{"compound": "monoclinic HfTi2N3", "space_group": "P2_1/m, no. 11", "method": "DFT (r2SCAN)", "electronic density of states near the Fermi level (within about 0.4 eV) [states/eV per atom]": 0.385, "Hill shear modulus [GPa]": 180.0, "VRH-averaged elastic modulus E [GPa]": 443.9, "Poisson's ratio (Hill)": 0.233, "v_L (polycrystal) [km/s]": 7.785, "transverse acoustic velocity v_T in polycrystalline form [km/s]": 4.595}
{"compound": "hexagonal Ta2MoCrN4", "space_group": "P-6m2, no. 187", "method": "DFT (r2SCAN)", "electronic density of states near the Fermi level (within about 0.2 eV) [states/eV per atom]": 0.437}
{"compound": "rhombohedral Pb3Mg2Se5", "space_group": "R-3m, no. 166", "system": "+2% (11-20) biaxial strain, out-of-plane dimension fixed", "method": "hybrid DFT (HSE06)", "theoretical direct gap E_g,dir [eV]": 1.178, "E_strain [meV per atom]": 7.856, "average in-plane stress (σ_xx + σ_yy)/2 (tensile > 0) [GPa]": 2.380}
{"compound": "KYIn2Cl6", "space_group": "R3", "method": "DFT-PBEsol", "remark": "without LO-TO splitting", "highest phonon wavenumber at q = 0 (without LO–TO splitting) [1/cm]": 259}